First-principles data

r²SCAN+rVV10 run on NaMgAsO4 [I-4], silicon on the arsenic site (Si_As), 1/5 substitution finished: ΔE_sub = -2.07 eV
MACE-MPA-0 (machine-learned potential) run on MgP4 [P-1], Pb substituting for P (4-fold site), 1 in 24 finished: ΔE_sub = 1.56 eV
r2SCAN run on AuAsTe [C2/m], (001) face, 19.7 Å slab finished: mean nearest-neighbor separation = 2.555 angstrom, z_max − z_min of the slab's atomic positions = 18.42 angstrom, shortest interatomic distance = 2.475 angstrom
optPBE-vdW run on Bi2Sb4Se3Te6 [P1], S substituting for Se (next to 1 Bi and 5 Sb), 1 in 6 finished: computed HOMO-LUMO gap = 0.160 eV
HSE12s run on TiS2I2 [C2/m], sheet, 1 layer finished: computed bandgap energy = 1.77 eV
optB86b-vdW run on Ni5Al2Ge [C2/m] finished: density of states N(E) averaged over approximately E_F ± 0.4 eV = 0.574 states/eV per atom
HSE06 run on V15Ru [Pm-3m], neutral carbon interstitial (C_i), 32-site supercell, μ_Ru at the Ru-rich limit (remark: doubtful: it includes the strain energy of another functional's geometry) finished: defect formation enthalpy ΔH_f = -1.54 eV
HSE06 run on Pt5NiCu4 [P4/mmm], (110) surface, 7.7 Å film (remark: doubtful: it includes the strain energy of another functional's geometry) finished: surface energy σ = 1.74 J/m^2
r2SCAN run on RhCu2Al3 [P-3m1], neutral aluminum monovacancy (V_Al) (8-fold site), 36-atom supercell finished: average outward breathing displacement of the defect's nearest neighbours = -0.078 angstrom, largest host-atom relaxation distance = 0.128 angstrom
PBEsol run on YScInN3 [C2], neutral indium monovacancy (V_In) (site 2 of 2), 48-atom cell, chemical potentials of the pure elements finished: defect formation enthalpy ΔH_f = 4.77 eV
LDA run on Ba2IrAgC [P4/mmm], neutral iridium monovacancy (V_Ir), 30-atom cell, chemical potentials of the pure elements (remark: doubtful: it includes the strain energy of another functional's geometry) finished: defect formation enthalpy ΔH_f = 2.78 eV
PBEsol run on Sc2Ag2Al [Cmmm] finished: average volume per atom = 18.8 Å³ per atom
r2SCAN run on YZn3N3 [P63/mmc], silicon on the nitrogen site (Si_N) (6-fold site), doped with 16.7% silicon (remark: doubtful) finished: total magnetic moment per cell = 0.086 μB, max. atomic spin moment m_s = 0.027 μB
r2SCAN run on LaRuZn [P-62m], (10-10) surface, 18.0 Å film finished: density of states N(E) averaged over approximately E_F ± 0.2 eV = 0.470 states/eV per atom
SevenNet-0 (machine-learned potential) run on PdCu2In [P4/mmm], platinum on the copper site (Pt_Cu), 1/16 substitution finished: ΔE_sub = -0.56 eV
r2SCAN run on KIrSe2 [R-3m], (11-20) face, 5.8 Å slab finished: workfunction = 3.48 eV
HSE06 run on La4HfAs5 [I4], zinc on the arsenic site (Zn_As) (next to 2 Hf and 4 La), 1/15 substitution finished: density of states N(E) averaged over approximately E_F ± 0.4 eV = 0.263 states/eV per atom
B1WC run on Ag2ZnSiO4 [Pc], As substituting for O (site 1 of 4), 1 in 16 finished: computed largest eigenvalue gap in the neighborhood of the Fermi level = 0.892 eV, computed HOMO-LUMO gap = 0.892 eV, total magnetic moment per cell = 0.997 μB, max. atomic spin moment m_s = 0.196 μB
r2SCAN run on La4N2O3 [C2/m] finished: average volume per atom = 19.4 Å³ per atom
PBEsol run on Pt [P63/mmc], (10-11) surface, 8.6 Å film finished: surface energy σ = 1.86 J/m^2 [experiment: Pt (Fm-3m): mean surface energy 2.28 J/m² (at the melting point)]
MS-B86bl run on MgZr3 [Pmmn], (001) surface, 11.0 Å film finished: surface energy σ = 1.35 J/m^2
r2SCAN run on BeAl2SiN4 [I-42m], zinc on the aluminum site (Zn_Al), 1/16 substitution finished: a-axis length = 4.217 angstrom, unit-cell parameter c = 8.491 angstrom, mean dopant-site bond length (CN = 4) = 1.973 angstrom, ΔV/V (per-atom volumes) = 0.372 %
PBEsol run on ordered Ta1.5Nb0.5MnRu3 [I4mm] finished: density = 12.64 g/cm³, mean nearest-neighbor separation = 2.657 angstrom, a-axis length = 4.430 angstrom, unit-cell parameter c = 18.09 angstrom, mean bond length at the Ta site for 14-fold coordination = 2.872 angstrom, mean bond length at the Nb site for 14-fold coordination = 2.873 angstrom
BEEF-vdW run on FrMnCl3 [P63/mmc], aluminum on the manganese site (Al_Mn), 1/6 substitution (remark: doubtful: it includes the strain energy of another functional's geometry) finished: ΔE_sub = 0.10 eV
HSE06 run on Cu6BiSbTe8 [Amm2] finished: density of states N(E) averaged over approximately E_F ± 0.4 eV = 0.261 states/eV per atom
PBEsol+DMFT run on SrMoGeO5 [C2/c] finished: largest local d moment surviving at long times in the paramagnet = 1.605 μB, largest equal-time local magnetic moment of any d shell = 2.106 μB
r²SCAN+SOC run on Ta5Mo4Pt [P4/mmm], (101) face, 12.6 Å slab (remark: doubtful: the cells may differ in a second way, such as a distortion that only some of them made, so their differences needn't come from the stated change) finished: density of states N(E) averaged over approximately E_F ± 0.2 eV = 0.681 states/eV per atom
HSE12 run on SrCdAsI [R-3m], sheet, 2 layers finished: electron band mass = 0.11 m₀
MACE-MPA-0 (machine-learned potential) run on Sr2CuO2ClBr [I4mm] finished: shear modulus (VRH average) = 28.55 GPa, Young's modulus E in the Hill approximation = 71.65 GPa, second-order elastic constant C11 = 127.7 GPa, second-order elastic constant C12 = 54.00 GPa, second-order elastic constant C13 = 27.25 GPa, second-order elastic constant C33 = 43.31 GPa
PBEsol run on V11Pt [Immm], (001) face, 12.4 Å slab finished: workfunction = 4.81 eV
r²SCAN+SOC run on ZrNb2VN4 [Imm2] (remark: doubtful: it includes the strain energy of another functional's geometry) finished: ΔH_f = -1.39 eV/atom
r²SCAN+SOC run on BaSn3 [I4/mmm] (remark: doubtful: it includes the strain energy of another functional's geometry) finished: ΔH_f = -0.47 eV/atom [experiment: BaSn3 (P63/mmc): formation enthalpy -46.5 kcal/mol, or -0.504 eV/atom (298 K)]